Simulation summary

[r2SCAN+rVV10] fluorinated wz-ZnO(10-10) (11.9 F/nm²) with adsorbed CO2, non-dissociative adsorption, θ = 0.75 nm⁻² (remark: the surface is metastable, as it has a lower form): shortest nonbonded distance from O of the adsorbed species to Zn of the substrate surface = 2.60 Å, largest change in C-O bond length on adsorption = 0.009 Å